Simulation summary

crystal, space group, case, functional, remark, result
wurtzite-type Zn₀.₆₇Mg₀.₃₃O containing Sn at 4.17% of cation sites and charge-balancing cation vacancies at 4.17% of cation sites, -, "no applied stress, one SQS realization with cell contents Zn₂₈Mg₁₆Sn₂O₄₈", GGA-PBEsol, not checked against measurements; functionals disagree widely, electromechanical coupling kt² 37.8 %
zinc-blende SiGe, F-43m, "Rh on Si's site, an ordered alloy, charge -1", r²SCAN, "metastable, as the same atoms form a lower defect", "Bader charge of Si (mean over 2 atoms 4.1 Å from the defect's centre, the lower in value of 2 sorts there) 0.32 e; Bader charge of Si (mean over 2 atoms 4.1 Å from the defect's centre, the higher in value of 2 sorts there) 0.42 e"
the intermediate in the aqueous oxidation of the Si-H bond of Si(OSiH3)2(SiH3)-H (a cluster model of silicon's native oxide) by HO2⁻, -, "3 further explicit waters, etchant at 1 mol/L, multistep oxidation; at this point: adduct", ωB97M-V/SMD//B3LYP-D4, -, Si-H Wiberg bond order (bond to the leaving group) 0.84; intrinsic atomic orbital charge on the central Si 1.23 e; intrinsic atomic orbital charge on the leaving H -0.23 e
InGaZnO₄ with an amorphous structure, -, "Zn atom (bonded to 4 O; 3.01 Å from the defect) at interstitial H (charge -1; as H on metal; nearest metals Zn at 1.6 Å, Ga at 1.9 Å, Zn at 2.7 Å, Zn at 3.0 Å and Zn at 3.6 Å)", r²SCAN, such values missed their lab check; a learned potential made the glass; usually not the lowest form at this charge, quadrupole coupling C_Q of ⁶⁷Zn 19.1 MHz; field-gradient asymmetry η 0.30
clean (101̄0)-oriented AlN surface, -, "N atom (bonded to 2 C and Si, and to Al of the surface; one of 2 alike) of intact adsorbed SiH(NMe2)3, θ = 1.08 nm⁻²", PBEsol ΔSCF on r2SCAN+rVV10 geometries, "its lab check passed, but had no case like this; at best metastable, as a reacted form is lower", "core-level N 1s binding energy (from the vacuum level of the adsorbate-free surface, calibrated to one measured line) 405.50 eV; core-level N 1s binding-energy shift (relative to the substrate's own line) 4.15 eV"
reaction MoCpN(CO)* → MoCpN* + CO* on Mo(110), -, -, rev-vdW-DF2, this method puts whole depositions too far uphill, reaction energy (each species adsorbed separately) 0.70 eV
reaction of [Zn(NH₃)₅]²⁺ with NH₃ in water to give [Zn(NH₃)₆]²⁺, -, -, ωB97M-V/SMD//B3LYP-D4 with 12 explicit outer waters plus a DLPNO-CCSD(T) correction found without them, the same calculation in ωB97M-V/SMD missed its lab check; the method's mean absolute error on like measurements is 2.3 log units, log10 of the binding constant at 25 °C -0.9
clean (110)-oriented RuAl surface, -, "C atom (in C12H13Ru; bonded to H and 2 C, and to 2 Ru of the surface) of reacted (benzene)(1,3-cyclohexadiene)ruthenium (split into C12H13Ru (on Al and Ru) and H (on Ru)), θ = 1.00 nm⁻²", r2SCAN ΔSCF on r2SCAN+rVV10 geometries, not checked against measurements; other products may be lower, "core-level C 1s binding-energy shift (relative to C bonded to H, 2 C and Ru in gaseous Ru(C6H6)(chd), 1.41, 1.42 and 2.21 Å from its heavy neighbours, after adding the adsorbate-free surface's work function) -0.94 eV; initial-state part of the C 1s shift (relative to C bonded to H, 2 C and Ru in gaseous Ru(C6H6)(chd), 1.41, 1.42 and 2.21 Å from its heavy neighbours, after adding the adsorbate-free surface's work function) 1.81 eV; final-state (screening) part of the C 1s shift (relative to C bonded to H, 2 C and Ru in gaseous Ru(C6H6)(chd), 1.41, 1.42 and 2.21 Å from its heavy neighbours, after adding the adsorbate-free surface's work function) -2.75 eV"
H-terminated Si(100)-(2×1) (one H per dimer atom), -, "surface Si atom (bonded to 3 Si, and to Al of the adsorbate; level with the adsorbate-free surface's top heavy atom) beside the adsorbed product of the step Si-H* + AlMe2(OiPr) → Si-AlMe(OiPr)* + CH4, θ = 0.85 nm⁻²", r2SCAN+rVV10, the product may have lower forms, shortest bond length Si-Si 2.36 Å; longest bond length Si-Si 2.42 Å; bond length Si-Al (to the adsorbate) 2.45 Å
N_O in amorphous In-Ga-Zn-O (In:Ga:Zn = 3:1:1), -, O site originally coordinated by two Zn at 2.00 and 2.06 Å and two In at 2.12 and 2.21 Å, r²SCAN, "a learned potential made the glass; not checked against measurements, and a related check on crystals missed; a single hole may be bound too weakly; one site in one model", effective correlation energy U 0.13 eV
perovskite CaTiO3 with 2 La for Ca and 1 Ca vacancy in 8 formula units, -, "lowest arrangement found, stress-free, space group Pmm2, pseudocubic axes a ≤ b ≤ c, single domain at 0 K and fixed strain", r2SCAN+rVV10 with PBEsol's Born charges and ε∞, "this method missed its lab check; the perovskite cell's tilts and polarity may come from its cation order; the cell is polar, so this may be a frozen ferroelectric's response; r2SCAN+rVV10 overestimates undoped CaTiO3's permittivity", permittivity between fields of ±1 MV/cm (along a) 128; polarization induced by 1 MV/cm (along a) 11.22 μC/cm²; energy density stored at 1 MV/cm (along a) 5.06 J/cm³
the transition state of the gas-phase reaction HfCl4 + Si(OH)(OSiH3)3 → Hf(OH)Cl3 + SiCl(OSiH3)3, -, singlet path; second reactant: a molecular model of a lone silanol; surface modeled: silica, ωB97X-D3(BJ), "another of the model's groups binds in the highest saddle, which may lie too low", Hf-Cl distance (breaking bond) 2.82 Å; Hf-Cl Mayer bond order (breaking bond) 0.32; Si-O distance (breaking bond) 1.83 Å; Si-O Mayer bond order (breaking bond) 0.82; Hf-O distance (forming bond) 2.11 Å; Hf-O Mayer bond order (forming bond) 0.55
atomic Zn on Rh(111), -, -, optB88-vdW//rev-vdW-DF2, the same calculation in rev-vdW-DF2 missed its lab check, adsorption energy (negative if bound) -1.65 eV; formation energy (against Zn(s)) -0.60 eV
gas-phase reaction SiMe3(NC4H8) + NH3 → SiMe3(NH2) + pyrrolidine, -, NC4H8: pyrrolidino, r2SCAN-D4//PBE0-D3(BJ), not checked against measurements; the barrier from the reactants' complex may be much higher, "activation enthalpy at 298 K (one step, from separated reactants) 120.4 kJ/mol"
free-standing (01-11) film of 6 cation layers cut from hexagonal (P-3m1) La2O3, -, "hkl relative to a 3.9 Å × 3.9 Å × 6.1 Å cell, unpassivated", r2SCAN+rVV10, this method missed its lab check, "change from the bulk in the spacing between cation layers 1 and 2 (counted from the surface, mean of both faces) -1.6 %; change from the bulk in the spacing between cation layers 2 and 3 (counted from the surface, mean of both faces) 0.7 %; change from the bulk in the spacing between cation layers 3 and 4 (counted from the surface, mean of both faces) -0.4 %"
ligand exchange reaction [InF₂(H₂O)₄]⁺ + F⁻ → [InF₃(H₂O)₃] + H₂O in water, -, -, PBE0-D3(BJ)/SMD//B3LYP-D4 with 12 explicit outer waters, the same calculation in ωB97M-V/SMD missed its lab check; the method's mean absolute error on like measurements is 2.2 log units, log10 of the binding constant at 25 °C 1.3
cubic carborundum (SiC), F4̄3m, "interstitial H at the C core of the Lomer edge dislocation, Burgers vector 1/2⟨110⟩, line along ⟨110⟩, glide plane (001), core structure: 5/7 ring, one defect per 12.3 Å of line", r²SCAN, this method missed its lab check in Si; the crystal between the cell's cores is strongly sheared, "binding energy to the dislocation (positive if they attract, charge +1) 1.31 eV; binding energy to the dislocation (positive if they attract, charge -1) 1.12 eV"
an extra Al atom in densified amorphous SiO2, -, "charge +2, Fermi level at mid-gap, mean over cells' lowest sites", DD-PBE0 on r2SCAN geometries, not checked against measurements; the glass is a bond-switching model, solution energy (against a free Al atom) -1.96 eV
gas-phase dissociative electron attachment e⁻ + SiH2(tBu) → SiH(tBu) + H⁻, -, -, PBE0-D3(BJ)//ωB97X-D3(BJ), not checked against measurements, thermochemical threshold energy at 0 K 2.33 eV
"single Bi adatom on suspended graphene with a 555-777 divacancy (3 pentagons, 3 heptagons)", -, -, r2SCAN+rVV10, this method missed its lab check, "binding energy (at its deepest site, against the free atom, positive if bound) 0.71 eV; energy relative to the free atom (at the transition state for passing through) 7.88 eV; energy relative to bulk Bi (at its deepest site) 1.83 eV; energy relative to bulk Bi (at the transition state for passing through) 10.42 eV; energy relative to an adatom on the pristine sheet (at its deepest site) -0.54 eV; energy relative to an adatom on the pristine sheet (at the transition state for passing through) 8.05 eV"
the reaction WOCl4* + Si* → WOCl3* + SiCl* on W(110), -, -, harmonic transition-state theory on rev-vdW-DF2, "this method missed its lab check on barriers; the barrier may be far too high, as the path may not begin at the reactant's lowest pose", "log10 of the forward rate constant in s⁻¹ (200 °C, per site at unit coverages) 4.8; log10 of the forward rate constant in s⁻¹ (300 °C, per site at unit coverages) 6.2; log10 of the forward rate constant in s⁻¹ (400 °C, per site at unit coverages) 7.2; log10 of the backward rate constant in s⁻¹ (300 °C, per site at unit coverages) 1.2"
cubic aluminium (Al), Fm3̄m, "intrinsic stacking fault on (111), ε_⊥ = −3% (tension positive), energies as enthalpies at the resulting constant normal stress", r²SCAN, rough, expansion normal to the fault 0.04 Å
one cobalt atom adsorbed on a 1T-phase HfS₂ monolayer, -, -, transition-state theory on HSE06//r2SCAN+rVV10 with r2SCAN+rVV10's prefactor, the same calculation in r2SCAN+rVV10 missed its lab check on barriers; the program warned about an electronic state; may depend on the cell and k-mesh; assumes that the spin changes freely along the path, rate per path of hopping in the easiest direction (25 °C) 120000 s⁻¹; rate per path of hopping in the easiest direction (100 °C) 4.2e+06 s⁻¹; rate per path of hopping in the easiest direction (250 °C) 2.4e+08 s⁻¹; rate per path of hopping in the easiest direction (400 °C) 2.2e+09 s⁻¹
the aqueous equilibrium [Sn(C3H4N2)(H2O)3]²⁺ ⇌ [Sn(C3H4N2)(OH)(H2O)]⁺ + H2O + H⁺, -, "ligand, in any protonation state: imidazole", ωB97M-V/SMD//B3LYP-D4 with no outer waters and a literature proton hydration energy, this method missed its lab check; the method's mean absolute error on like measurements is 4.1 log units, pKa at 25 °C -1.1; standard Gibbs energy of reaction at 25 °C -6.3 kJ/mol